Formula; Case; Method; Remark; Result
surface reaction CHOH* → COH* + H* over θ-CuAl2(101) (Al/Cu termination); -; harmonic transition-state theory on optB88-vdW//rev-vdW-DF2; the same calculation in rev-vdW-DF2 missed its lab check on barriers; "log10 k_fwd (s⁻¹) at 200 °C 1.7; log10 k_fwd (s⁻¹) at 300 °C 3.8; log10 k_fwd (s⁻¹) at 400 °C 5.3; lg(k_rev/s⁻¹) at 300 °C, site-normalised, unit coverages 6.5"
the reaction Al(CH3CH(CH2)CH3)F2* → AlF2* + CH3CH(CH2)CH3* on Al/Ru-terminated RuAl(110); -; harmonic transition-state theory on RPBE//rev-vdW-DF2; -; "log10 k_fwd (s⁻¹) at 200 °C 9.9; log10 k_fwd (s⁻¹) at 300 °C 10.4; log10 k_fwd (s⁻¹) at 400 °C 10.7; lg(k_rev/s⁻¹) at 300 °C, site-normalised, unit coverages 9.3; log₁₀ of the surface reaction probability per collision from the gas phase at 300 °C -2.0"
HCOO* → CO2* + H* on Pt(111); -; harmonic transition-state theory on optB88-vdW//rev-vdW-DF2; the same calculation in rev-vdW-DF2 missed its lab check on barriers; "log10 k_fwd (s⁻¹) at 200 °C 2.8; log10 k_fwd (s⁻¹) at 300 °C 4.6; log10 k_fwd (s⁻¹) at 400 °C 5.9; lg(k_rev/s⁻¹) at 300 °C, site-normalised, unit coverages -2.1"
the reaction HCOOH* → CHOH* + O* on Ru(10-15) precovered with 2.4 Me-amd per nm²; 1.69 nm² cell, Me-amd: N,N'-dimethylacetamidinate; harmonic transition-state theory on r2SCAN+rVV10//rev-vdW-DF2; the same calculation in rev-vdW-DF2 missed its lab check on clean surfaces' barriers; "log10 k_fwd (s⁻¹) at 200 °C 7.0; log10 k_fwd (s⁻¹) at 300 °C 7.9; log10 k_fwd (s⁻¹) at 400 °C 8.6; lg(k_rev/s⁻¹) at 300 °C, site-normalised, unit coverages -0.7"
the reaction SiH3N(CH3)2* → N(CH3)2* + SiH3* on Si-terminated tetragonal MoSi2(112) precovered with 14.5 F per nm²; 1.24 nm² cell; harmonic transition-state theory on r2SCAN+rVV10//rev-vdW-DF2; "the same calculation in rev-vdW-DF2 missed its lab check on clean surfaces' barriers; the surface itself rearranges; the layer has a lower arrangement that the search missed; the barrier may be too high, as the path starts above the reactants' lowest state; the layer rearranges into a higher form than its reference, and a lower one may exist; may include a further rebuilding of the surface; may be too fast, as any rise to the separated fragments isn't counted"; "log10 k_fwd (s⁻¹) at 200 °C -19.4; log10 k_fwd (s⁻¹) at 300 °C -14.0; log10 k_fwd (s⁻¹) at 400 °C -10.3"
reaction MoO2(acac)2* → MoO(acac)2* + O* on Mo(110) precovered with 9.1 O per nm²; 1.75 nm² cell, acac: acetylacetonate; harmonic transition-state theory on rev-vdW-DF2; "this method missed its lab check on clean surfaces' barriers; the saddle is mainly another motion than the bond's breaking; may be too fast, as any rise to the separated fragments isn't counted"; "log10 k_fwd (s⁻¹) at 200 °C 8.2; log10 k_fwd (s⁻¹) at 300 °C 9.1; log10 k_fwd (s⁻¹) at 400 °C 9.7; decadic logarithm of the reactive sticking coefficient at 300 °C in the absence of blocking by the layer 0.0"
the reaction cyclo[C(CH2CH3)(O)CHCHCHCH]* → (EtCp)* + O* on Ir(100); -; harmonic transition-state theory on rev-vdW-DF2; this method missed its lab check on barriers; "log10 k_fwd (s⁻¹) at 200 °C 7.6; log10 k_fwd (s⁻¹) at 300 °C 8.6; log10 k_fwd (s⁻¹) at 400 °C 9.3; lg(k_rev/s⁻¹) at 300 °C, site-normalised, unit coverages 0.9"
the reaction Ta(CH3)2(NH2)Cl2* + H* → Ta(CH3)(NH2)Cl2* + CH4* on N-terminated ε-TaN(10-11); -; harmonic transition-state theory on optB88-vdW//rev-vdW-DF2; "the same calculation in rev-vdW-DF2 missed its lab check on barriers; a bond is so stretched that an adsorbate may be little more than its pieces; the barrier may be far too high, as the path may not begin at the reactant's lowest pose"; "lg(kf/s⁻¹) at 200 °C, site-normalised, unit coverages -3.4; lg(kf/s⁻¹) at 300 °C, site-normalised, unit coverages -0.4; lg(kf/s⁻¹) at 400 °C, site-normalised, unit coverages 1.7"
dissociation of adsorbed AlHF into AlH* and F* on Al-terminated NiAl(100); -; harmonic transition-state theory on RPBE//rev-vdW-DF2; -; "log10 k_fwd (s⁻¹) at 200 °C 5.3; log10 k_fwd (s⁻¹) at 300 °C 6.5; log10 k_fwd (s⁻¹) at 400 °C 7.3; lg(k_rev/s⁻¹) at 300 °C, site-normalised, unit coverages 3.5"
CH3N(CH3)CH2CH2NCH2* → CH3N(CH3)CH2CH2N* + CH2* on Co/Si-terminated CoSi2(110); -; harmonic transition-state theory on rev-vdW-DF2; this method missed its lab check on barriers; "log10 k_fwd (s⁻¹) at 200 °C 5.3; log10 k_fwd (s⁻¹) at 300 °C 6.7; log10 k_fwd (s⁻¹) at 400 °C 7.7; lg(k_rev/s⁻¹) at 300 °C, site-normalised, unit coverages -1.5; log₁₀ of the surface reaction probability per collision from the gas phase at 300 °C 0.0"
Cl loss from Si2Cl6* to give SiCl2SiCl3* and Cl* on the Si-terminated (10-12) facet of TaSi2 already carrying 11.8 Si adatoms per nm²; supercell area of 1.53 nm²; harmonic transition-state theory on rev-vdW-DF2; "this method missed its lab check on clean surfaces' barriers; may be too fast, as any rise to the separated fragments isn't counted"; "log10 k_fwd (s⁻¹) at 200 °C 5.5; log10 k_fwd (s⁻¹) at 300 °C 6.7; log10 k_fwd (s⁻¹) at 400 °C 7.5; log₁₀ of the surface reaction probability per collision from the gas phase at 300 °C -4.8"
the reaction CH3NC(CH3)(O)NCH3* → Me-amd* + O* on Co(0001); Me-amd: N,N'-dimethylacetamidinate; harmonic transition-state theory on rev-vdW-DF2; this method missed its lab check on barriers; "log10 k_fwd (s⁻¹) at 200 °C 11.9; log10 k_fwd (s⁻¹) at 300 °C 12.2; log10 k_fwd (s⁻¹) at 400 °C 12.4; lg(k_rev/s⁻¹) at 300 °C, site-normalised, unit coverages -0.4"
reaction Rh(hfac)(CO)2* → Rh(CF3C(O)CC(CF3)O)(CO)2* + H* on Rh(211) precovered with 10.1 H per nm²; 1.78 nm² cell, hfac: hexafluoroacetylacetonate; harmonic transition-state theory on r2SCAN+rVV10//rev-vdW-DF2; "the same calculation in rev-vdW-DF2 missed its lab check on clean surfaces' barriers; the barrier may be far too high, as the path may not begin at the reactant's lowest pose; the slab's lower magnetic state isn't used; may be too fast, as any rise to the separated fragments isn't counted"; "log10 k_fwd (s⁻¹) at 200 °C -0.6; log10 k_fwd (s⁻¹) at 300 °C 2.0; log10 k_fwd (s⁻¹) at 400 °C 3.8; decadic logarithm of the reactive sticking coefficient at 300 °C in the absence of blocking by the layer 0.0"
reaction CN* → C* + N* on Al/Cu-terminated η2-CuAl(001) (axes b < c < a); -; harmonic transition-state theory on optB88-vdW//rev-vdW-DF2; the same calculation in rev-vdW-DF2 missed its lab check on barriers; "log10 k_fwd (s⁻¹) at 200 °C -16.4; log10 k_fwd (s⁻¹) at 300 °C -11.4; log10 k_fwd (s⁻¹) at 400 °C -7.9; lg(k_rev/s⁻¹) at 300 °C, site-normalised, unit coverages -3.6"
the reaction CoH(PF3)4* → Co(PF3)4* + H* on Co/Si-terminated CoSi(100) precovered with 20.5 Co per nm²; 1.56 nm² cell; harmonic transition-state theory on r2SCAN+rVV10//rev-vdW-DF2; "the same calculation in rev-vdW-DF2 missed its lab check on clean surfaces' barriers; the energy of spin polarization is rev-vdW-DF2's; it may split as it lands; the slab's lower magnetic state isn't used; may be too fast, as any rise to the separated fragments isn't counted"; "log10 k_fwd (s⁻¹) at 200 °C 10.2; log10 k_fwd (s⁻¹) at 300 °C 10.7; log10 k_fwd (s⁻¹) at 400 °C 11.0"
elementary step Al(CH3)2Cl* → Al(CH3)Cl* + CH3* on the Al-terminated D0₂₃-ZrAl3(110) slab; -; harmonic transition-state theory on RPBE//rev-vdW-DF2; no saddle, as the path falls straight to the products; "log10 k_fwd (s⁻¹) at 200 °C 13.0; log10 k_fwd (s⁻¹) at 300 °C 13.1; log10 k_fwd (s⁻¹) at 400 °C 13.1; lg(k_rev/s⁻¹) at 300 °C, site-normalised, unit coverages 10.2; log₁₀ of the surface reaction probability per collision from the gas phase at 300 °C -0.3"
the reaction Ti(cyclo[CCHCHCHCH])(N(CH3)2)3* → Ti(N(CH3)2)3* + cyclo[CCHCHCHCH]* on Si-terminated TiSi(210) (axes b < c < a); -; harmonic transition-state theory on RPBE//rev-vdW-DF2; an adsorbate's ring lies on the surface, and has nearly left its metal; "log10 k_fwd (s⁻¹) at 200 °C 2.8; log10 k_fwd (s⁻¹) at 300 °C 4.4; log10 k_fwd (s⁻¹) at 400 °C 5.5"
Si2H6* → 2SiH3* step on Si-terminated NbSi2(10-12) + 6.5 Br/nm²; supercell area of 1.53 nm²; harmonic transition-state theory on optB88-vdW//rev-vdW-DF2; "the same calculation in rev-vdW-DF2 missed its lab check on clean surfaces' barriers; the surface itself rearranges; an adsorbed state may be short-lived; the layer rearranges into a higher form than its reference, and a lower one may exist; only an estimate, as no saddle converged"; "log10 k_fwd (s⁻¹) at 200 °C -8.3; log10 k_fwd (s⁻¹) at 300 °C -5.1; log10 k_fwd (s⁻¹) at 400 °C -2.8"
reaction HfNF* + H* → HfN* + HF* on Hf/N-terminated HfN(100); -; harmonic transition-state theory on rev-vdW-DF2; "this method missed its lab check on barriers; freeing the products takes more than this barrier; a lower minimum lies just before the saddle; only an estimate, as no saddle converged; a reactant or product has no intact minimum"; "lg(kf/s⁻¹) at 200 °C, site-normalised, unit coverages -15.1; lg(kf/s⁻¹) at 300 °C, site-normalised, unit coverages -10.1; lg(kf/s⁻¹) at 400 °C, site-normalised, unit coverages -6.6"
reaction Cu(P(CH3)3)(acac)* + O* → Cu(P(CH3)3)* + CH3C(O)2CHC(CH3)O* on Cu(111); acac: acetylacetonate; harmonic transition-state theory on optB88-vdW//rev-vdW-DF2; "the same calculation in rev-vdW-DF2 missed its lab check on barriers; the saddle is only one stage's, and another may be higher; DFT didn't follow the whole path"; "lg(kf/s⁻¹) at 200 °C, site-normalised, unit coverages 2.0; lg(kf/s⁻¹) at 300 °C, site-normalised, unit coverages 3.5; lg(kf/s⁻¹) at 400 °C, site-normalised, unit coverages 4.6; lg(k_rev/s⁻¹) at 300 °C, site-normalised, unit coverages 11.2"
reaction WBr5* → WBr4* + Br* on Si-terminated tetragonal WSi2(112) precovered with 4.8 CH3 per nm²; supercell area of 1.24 nm²; harmonic transition-state theory on rev-vdW-DF2; "this method missed its lab check on clean surfaces' barriers; the surface itself rearranges; the layer rearranges into a higher form than its reference, and a lower one may exist; may be too fast, as any rise to the separated fragments isn't counted"; "log10 k_fwd (s⁻¹) at 200 °C 9.3; log10 k_fwd (s⁻¹) at 300 °C 9.9; log10 k_fwd (s⁻¹) at 400 °C 10.4"
dissociation of adsorbed Al(CH3CH(CH2)CH3)(Cp) into adsorbed Al(Cp) and CH3CH(CH2)CH3 fragments on the Al/Ir-terminated IrAl(110) surface; -; harmonic transition-state theory on r2SCAN+rVV10//rev-vdW-DF2; "the same calculation in rev-vdW-DF2 missed its lab check on barriers; an adsorbate's ring lies on the surface, and has nearly left its metal; the barrier may be far too high, as the top wasn't joined to the reactant; no saddle, as the path falls straight to the products"; "log10 k_fwd (s⁻¹) at 200 °C -1.1; log10 k_fwd (s⁻¹) at 300 °C 1.5; log10 k_fwd (s⁻¹) at 400 °C 3.4"
the reaction cyclo[CH(SiI3)CHCHCHCH]* → (Cp)* + SiI3* on Si/Ti-terminated C54-TiSi2(131) (axes a < b < c); -; harmonic transition-state theory on optB88-vdW//rev-vdW-DF2; "the same calculation in rev-vdW-DF2 missed its lab check on barriers; it probably has a faster way to split"; "log10 k_fwd (s⁻¹) at 200 °C 12.2; log10 k_fwd (s⁻¹) at 300 °C 12.4; log10 k_fwd (s⁻¹) at 400 °C 12.5; lg(k_rev/s⁻¹) at 300 °C, site-normalised, unit coverages -9.6; log₁₀ of the surface reaction probability per collision from the gas phase at 300 °C 0.0"
surface reaction SiF3N(CH3)2_ads → N(CH3)2_ads + SiF3_ads on Mo5Si3(110), Si termination; -; harmonic transition-state theory on RPBE//rev-vdW-DF2; "DFT didn't follow the whole path; the reactant is unbound in this method, so this means little"; "log10 k_fwd (s⁻¹) at 200 °C 4.3; log10 k_fwd (s⁻¹) at 300 °C 5.4; log10 k_fwd (s⁻¹) at 400 °C 6.2"
surface reaction SiBrCl2(ads) → SiCl2(ads) + Br(ads) on ScSi(010) with mixed Sc/Si termination (c < a < b); -; harmonic transition-state theory on RPBE//rev-vdW-DF2; -; "log10 k_fwd (s⁻¹) at 200 °C 11.8; log10 k_fwd (s⁻¹) at 300 °C 11.9; log10 k_fwd (s⁻¹) at 400 °C 12.0; lg(k_rev/s⁻¹) at 300 °C, site-normalised, unit coverages 1.6"
reaction NiCl2* → NiCl* + Cl* on Ni-terminated δ-Ni2Si(100) (axes b < a < c) precovered with 5.7 Cl per nm²; supercell area of 1.05 nm²; harmonic transition-state theory on RPBE//rev-vdW-DF2; "an adsorbed state may be short-lived; it may split as it lands; the saddle has no imaginary mode on a rigid slab"; "log10 k_fwd (s⁻¹) at 200 °C 4.0; log10 k_fwd (s⁻¹) at 300 °C 5.5; log10 k_fwd (s⁻¹) at 400 °C 6.6"
the reaction Al(CH3)2Cl* → Al(CH3)Cl* + CH3* on Al-terminated γ-TiAl(110) precovered with 4.4 N(CH3)2 per nm²; 1.37 nm² cell; harmonic transition-state theory on optB88-vdW//rev-vdW-DF2; "the same calculation in rev-vdW-DF2 missed its lab check on clean surfaces' barriers; may be too fast, as any rise to the separated fragments isn't counted"; "log10 k_fwd (s⁻¹) at 200 °C -3.7; log10 k_fwd (s⁻¹) at 300 °C -1.4; log10 k_fwd (s⁻¹) at 400 °C 0.2; decadic logarithm of the reactive sticking coefficient at 300 °C in the absence of blocking by the layer -12.9"
surface reaction SiH3N(CH3)2(a) → N(CH3)2(a) + SiH3(a) on Si-terminated Mo3Si(110) with O preadsorbed at 16.3 atoms nm⁻²; supercell area of 1.35 nm²; harmonic transition-state theory on RPBE//rev-vdW-DF2; "the surface itself rearranges; the layer rearranges into a lower form than its reference; it may split as it lands; the barrier may be too high, as the path starts above the reactants' lowest state; counts from the reactant's rearranged layer; the top may be too high, as its layer is in a higher form than the reactant's; the search may have missed a lower arrangement of the layer; may include a further rebuilding of the surface; may be too fast, as any rise to the separated fragments isn't counted"; "log10 k_fwd (s⁻¹) at 200 °C -17.3; log10 k_fwd (s⁻¹) at 300 °C -12.1; log10 k_fwd (s⁻¹) at 400 °C -8.4"
the reaction cyclo[CH2CH2CH2CHCH]* → cyclo[CH2CH2CHCHCH]* + H* on Si-terminated ZrSi2(021) (axes c < a < b); -; harmonic transition-state theory on optB88-vdW//rev-vdW-DF2; the same calculation in rev-vdW-DF2 missed its lab check on barriers; "log10 k_fwd (s⁻¹) at 200 °C 2.8; log10 k_fwd (s⁻¹) at 300 °C 4.6; log10 k_fwd (s⁻¹) at 400 °C 6.0; lg(k_rev/s⁻¹) at 300 °C, site-normalised, unit coverages 3.4; log₁₀ of the surface reaction probability per collision from the gas phase at 300 °C -2.6"
surface reaction Al(N(CH3)2)(C5H4C2H5)(ad) → Al(C5H4C2H5)(ad) + N(CH3)2(ad) on Al/Co-terminated CoAl (110); -; harmonic transition-state theory on RPBE//rev-vdW-DF2; an adsorbate's ring lies on the surface, and has nearly left its metal; "log10 k_fwd (s⁻¹) at 200 °C 6.3; log10 k_fwd (s⁻¹) at 300 °C 7.5; log10 k_fwd (s⁻¹) at 400 °C 8.4"
CH2CHCH2(ads) → CH2CCH2(ads) + H(ads) on NiSi2(111) (Si termination, Ni precoverage 15.6 nm⁻²); supercell area of 1.15 nm²; harmonic transition-state theory on RPBE//rev-vdW-DF2; -; "log10 k_fwd (s⁻¹) at 200 °C 0.9; log10 k_fwd (s⁻¹) at 300 °C 3.0; log10 k_fwd (s⁻¹) at 400 °C 4.5; lg(k_rev/s⁻¹) at 300 °C, site-normalised, unit coverages 10.8"
the reaction SiCl4* → SiCl3* + Cl* on Ni/Si-terminated NiSi(111) precovered with 1.9 (EtCp) per nm²; 1.54 nm² cell; harmonic transition-state theory on rev-vdW-DF2; "this method missed its lab check on clean surfaces' barriers; may be too fast, as any rise to the separated fragments isn't counted"; "log10 k_fwd (s⁻¹) at 200 °C 7.0; log10 k_fwd (s⁻¹) at 300 °C 7.9; log10 k_fwd (s⁻¹) at 400 °C 8.6; decadic logarithm of the reactive sticking coefficient at 300 °C in the absence of blocking by the layer -4.1"